Simulation summary

crystal; symmetry; system; functional; remark; result
SnAu₄Ca; F-43m; -; PET-OMat-S (machine-learned potential); without LO-TO splitting; highest phonon wavenumber at q = 0 (without LO–TO splitting) 185 cm-1
FeRh₅; P4/mmm; -; DFT-PBEsol; -; "v_t (polycrystal) 3.601 km/s; θ_D from the mean sound velocity 504.3 K"
BiGaNb₆; Pm-3; -; WC; doubtful: it includes the strain energy of another functional's geometry; E_form -0.1 eV atom⁻¹
As₅P₃; P1; P1-ordered, unlike-pair fraction 42%; r2SCAN+D3(BJ); -; E_form 0.0 eV atom⁻¹